MnFe11Ag4Pd2Ni2 (I4mm) by DFT-PBEsol => energy of formation 0.21 eV/atom
NaBaAgHfS4 (P-42c) by hybrid DFT (HSE06) => density 4.595 g/cm³, mean distance to the nearest neighbour 2.571 Å, lattice constant a 7.069 Å, lattice constant c 8.316 Å
CH3Cl3Sn (Pnma) by r2SCAN0 => calculated band gap 6.37 eV
Sr2HfBiO6 (P21/c) by DFT (r2SCAN) => density of states within about 0.4 eV of the Fermi level 0.212 states/eV per atom
C12H11Cl3CoN6 (P-1), P = 3 GPa by DFT (LDA) => largest spin moment on one atom 2.277 μB
Ca3PClBr2 (P4/mmm), on the lattice of Ca3AsClBr2 by SCAN => calculated band gap 2.07 eV
Ni4Cu3 (I4/mmm) by MACE-MPA-0 (machine-learned potential) (remark: without LO-TO splitting) => top optical phonon 261 cm-1
Ti3SiB (Cmcm) by DFT (r2SCAN) => calculated band gap 0.00 eV
MgCd2Hg2Se5 (I-4m2), -0.8% biaxial strain in the (001) plane by PET-OMAD-S (machine-learned potential) => volume 27.9 Å³/atom
Rb2SnPo2 (Ibam) by optB88-vdW => energy of formation -0.71 eV/atom
Ti4FeRh (P4/mmm), -1% axial strain in the [110] direction by MS-PBEl => volume 14.7 Å³/atom
tiemannite (mercury selenide) by SCAN => calculated band gap 0.00 eV; vs measured: band gap 0.0 eV (zero-gap material)
Ba3CaHf2O8 (P-3m1) by hybrid DFT (HSE06) => calculated smallest direct gap 5.235 eV
SrCu3O4 (P4/mmm) by DFT-PBEsol (remark: doubtful) => net moment 0.08 μB/atom
ordered Cd0.5Hg0.5O (P4/nmm) by DFT (r2SCAN) => density of states within about 0.2 eV of the Fermi level 0.104 states/eV per atom
SrAg2S2 (P-3m1) by DFT-PBEsol => bulk modulus 66 GPa
Cu2HgGeS3Se (Cm) by PET-OMAD-S (machine-learned potential) => energy of formation -0.31 eV/atom
ZrTi6Sn4 (R-3m) by PET-MAD-S 1.6 (machine-learned potential) => bulk modulus 108 GPa
Al5GaP5As (Pmm2), sheared by +4.5% between the [001] and [010] axes by DFT (r2SCAN) => hole mass (harmonic mean over directions) 0.340 m_e, energy relative to the unstrained cell 8.677 meV/atom, shear stress 2.959 GPa
Ti2N2O (P-3m1) by DFT (r2SCAN) (remark: doubtful: the cell is unstable against strain in DFT) => elastic constant C11 359.2 GPa, elastic constant C12 211.8 GPa, elastic constant C13 156.8 GPa, elastic constant C33 282.0 GPa, elastic constant C44 95.29 GPa
Lu2NbVO8 (C2), P = 4.5 GPa by DFT (r2SCAN) => onset of strong absorption (10 per μm) 3.415 eV, reflectance at 589 nm 17.61 %, refractive index at 589 nm 2.446, extinction coefficient at 589 nm 0.000, refractive index at 193 nm 2.305, extinction coefficient at 193 nm 1.088
WMoRuCo5 (C2), -1.6% axial strain in the [010] direction by DFT-PBEsol => calculated band gap 0.00 eV
Mg2SnS4 (I-42m), ε_biax = +3.6% in the (100) plane, all other strains zero by DFT (LDA) => calculated band gap 2.17 eV; vs measured: unstrained Mg2SnS4 (orthorhombic, Pnma): band gap 2.05 eV (approximate)
ScInO3 (Pmn21), in the YScO3 lattice by r2SCANh => calculated band gap 3.35 eV
MgCd2Y3Au2Ag (Ama2) by r2SCAN+rVV10 => density of states within about 0.4 eV of the Fermi level 0.633 states/eV per atom, energy relative to the Amm2 order with 67% unlike pairs 3.372 meV/atom
CaPdPO6 (P312), -1.2% (0001) biaxial strain by PET-OMat-S (machine-learned potential) => energy relative to the unstrained cell 3.473 meV/atom, mean in-plane stress, positive in tension -3.956 GPa
Co3Pd2Pt3 (P3m1) by hybrid DFT (HSE06) => net moment 1.01 μB/atom
AuScSe2 (P3m1) by DFT (r2SCAN) => calculated band gap 1.08 eV
Mg2Zn5O7 (Imm2), Imm2 order with 29% unlike pairs by MACE-MPA-0 (machine-learned potential) => lowest optical phonon at the zone centre (negative if imaginary) 59.04 cm⁻¹
ordered MgSe0.125Te0.875 (Pmm2) by DFT (LDA) => calculated band gap 1.99 eV
BaSb4O6 (P4/mmm), on the lattice of BaV4O6 by MACE-MPA-0 (machine-learned potential) => shear modulus (Hill average) 58.24 GPa, Young's modulus (Hill average) 163.1 GPa, elastic constant C11 498.0 GPa, elastic constant C12 255.1 GPa, elastic constant C13 167.7 GPa, elastic constant C33 342.0 GPa
V4AuAlC2 (P-6m2) by DFT (r2SCAN) => calculated band gap 0.00 eV